Calculated properties

crystal  symmetry  theory  result
LaIr2Si2N  I4/mmm  DFT-r2SCAN  compression modulus 202 GPa
Mn(N$_{2}$H$_{4}$)(SO$_{4}$)  Pccn  DFT-r2SCAN  calculated band gap E$_{g}$ 3.28 eV
C$_{5}$H$_{22}$B$_{11}$NSn  P$\bar{1}$  r2SCAN+rVV10  ΔE(VB1–VB2) 0.00 eV
Pb$_{5}$Bi$_{2}$Se$_{2}$S$_{6}$  P$\bar{3}$m1  r2SCAN+rVV10  calculated band gap E$_{g}$ 0.62 eV
Ca$_{3}$MgO$_{4}$  Cmmm  DFT-r2SCAN  B/G ratio 1.49; speed of longitudinal sound waves 8.33 km s⁻¹; speed of sound (transverse waves) 4.96 km s⁻¹; average sound velocity 5.49 km s⁻¹; Debye characteristic temperature 700 K; minimum lattice thermal conductivity 1.9 W/(m·K)
Mn$_{5}$Co  P4/mmm  DFT-r2SCAN  formation enthalpy -0.10 eV per atom
Mn5O8  C2/m  r2SCAN+U  Θ$_{CW}$ 90 K
CoCrSbO6  P42nm  r2SCAN+U  magnitude of the spin contribution to the chromium magnetic moment in the presence of SOC 1.76 μ_B
Cs$_{2}$SnIBrCl$_{2}$  I4mm  r2SCAN+rVV10  mean net atomic charge of Cs from Bader analysis 0.86 e; mean net atomic charge of Sn from Bader analysis 1.24 e; mean net atomic charge of I from Bader analysis -0.72 e; mean net atomic charge of Br from Bader analysis -0.74 e; mean net atomic charge of Cl from Bader analysis -0.75 e
Sc$_{2}$N  R$\bar{3}$m  DFT-HSE06  calculated band gap E$_{g}$ 0.00 eV
PuHfF$_{7}$  P2$_{1}$  r2SCAN+U  E$_{hull}$ 43 meV atom⁻¹; calculated density 6.11 g cm⁻³
SrMg2Ag2  I4/mmm  DFT-r2SCAN  average Bader volume of Sr 21.3 Å3; average Bader volume of Mg 10.0 Å3; average Bader volume of Ag 41.5 Å3